{"formula": "polar orthorhombic (Pca21) Hf0.5Zr0.5O2 with N on 1.56% of the anion sites and F on 1.56% of the anion sites", "case": "stress-free, one quasi-random Hf16Zr16O62NF cell, uniform polarization reversal with oxygen crossing the cation planes, through Pbcm", "xc": "r²SCAN+rVV10", "average anion displacement relative to the cations [Å]": 0.698, "average effective charge carried by an anion during switching [e]": -2.00}
{"formula": "O-deficient orthorhombic Pca2_1 Hf0.5Zr0.5O2 with uncompensated vacancies on 3.12% of the O sites", "case": "(111) film at +2% biaxial strain, one quasi-random Hf16Zr16O62 cell, uniform polarization reversal through the tetragonal structure", "xc": "r²SCAN+rVV10", "remark": "the tetragonal structure is distorted", "average anion displacement relative to the cations [Å]": 0.566, "average effective charge carried by an anion during switching [e]": -1.95}
{"formula": "cation-substituted wurtzite AlN with 12.5 Mg and 12.5 Hf atoms per 100 cation sites and the dopants filling neighboring c-plane layers one at a time", "case": "stress-free, Al36Mg6Hf6N48 cell, uniform polarization reversal through the layered hexagonal structure", "xc": "r²SCAN+rVV10", "average anion displacement relative to the cations [Å]": 1.231, "average effective charge carried by an anion during switching [e]": -2.90}
{"formula": "AlN (wurtzite), Ca content 16.7% and Si content 16.7% of cation sites", "case": "(0001) film at +2% biaxial strain, one quasi-random Al32Ca8Si8N48 cell, uniform polarization reversal through the layered hexagonal structure", "xc": "r²SCAN+rVV10", "average anion displacement relative to the cations [Å]": 1.105, "average effective charge carried by an anion during switching [e]": -3.06}
{"formula": "polar orthorhombic (Pca21) HfO2 with Y on 6.25% of the cation sites and compensating vacancies on 1.56% of the O sites", "case": "(001) film at -1% biaxial strain, one quasi-random Hf30Y2O63 cell, uniform polarization reversal through the tetragonal structure", "xc": "r²SCAN+rVV10", "average anion displacement relative to the cations [Å]": 0.547, "average effective charge carried by an anion during switching [e]": -1.98}
{"formula": "polar orthorhombic (Pca21) Hf0.5Zr0.5O2 with Sc on 6.25% of the cation sites and H on 3.12% of the anion sites", "case": "stress-free, one quasi-random Hf15Zr15Sc2O62H2 cell, uniform polarization reversal through the tetragonal structure", "xc": "r²SCAN+rVV10", "average anion displacement relative to the cations [Å]": 0.565, "average effective charge carried by an anion during switching [e]": -1.89}
{"formula": "Pca2₁ HfO2 with 6.25% Sc on cation sites, compensated by vacancies on 1.56% of O sites", "case": "(001) film at -2% biaxial strain, one quasi-random Hf30Sc2O63 cell, uniform polarization reversal with oxygen crossing the cation planes, through Pbcm", "xc": "r²SCAN+rVV10", "average anion displacement relative to the cations [Å]": 0.690, "average effective charge carried by an anion during switching [e]": -1.97}
{"formula": "Pca2₁ HfO2 with 12.5% Cr on cation sites, compensated by vacancies on 3.12% of O sites", "case": "stress-free, one quasi-random Hf28Cr4O62 cell, uniform polarization reversal through the tetragonal structure", "xc": "r²SCAN+rVV10", "remark": "the tetragonal structure is distorted", "average anion displacement relative to the cations [Å]": 0.446, "average effective charge carried by an anion during switching [e]": -1.92}
{"formula": "ferroelectric orthorhombic Hf0.5Zr0.5O2 (space group Pca21) with 3.12% of the anion sites occupied by Se", "case": "stress-free, one quasi-random Hf16Zr16O62Se2 cell, uniform polarization reversal with the polar and spacer layers swapping roles", "xc": "r²SCAN+rVV10", "average anion displacement relative to the cations [Å]": 0.638, "average effective charge carried by an anion during switching [e]": -1.95}
{"formula": "AlN (wurtzite), Ca content 8.33% and Hf content 8.33% of cation sites", "case": "(0001) film at +2% biaxial strain, one quasi-random Al40Ca4Hf4N48 cell, uniform polarization reversal through the layered hexagonal structure", "xc": "r²SCAN+rVV10", "average anion displacement relative to the cations [Å]": 1.043, "average effective charge carried by an anion during switching [e]": -3.06}
{"formula": "Pca2₁ ZrO2 with 6.25% La on cation sites, compensated by vacancies on 1.56% of O sites", "case": "(001) film at +1% biaxial strain, one quasi-random Zr30La2O63 cell, uniform polarization reversal with the polar and spacer layers swapping roles", "xc": "r²SCAN+rVV10", "average anion displacement relative to the cations [Å]": 0.422, "average effective charge carried by an anion during switching [e]": -1.93}
{"formula": "polar orthorhombic (Pca21) HfO2 with Sc on 6.25% of the cation sites and V on 6.25% of the cation sites", "case": "stress-free, one quasi-random Hf28Sc2V2O64 cell, uniform polarization reversal through the tetragonal structure", "xc": "r²SCAN+rVV10", "remark": "the tetragonal structure is distorted", "average anion displacement relative to the cations [Å]": 0.490, "average effective charge carried by an anion during switching [e]": -1.89}
{"formula": "wurtzite ZnO with Hf on 4.17% of the cation sites and compensating vacancies on 4.17% of the cation sites", "case": "stress-free, one quasi-random Zn44Hf2O48 cell, uniform polarization reversal through the layered hexagonal structure", "xc": "r²SCAN+rVV10", "average anion displacement relative to the cations [Å]": 1.138, "average effective charge carried by an anion during switching [e]": -1.97}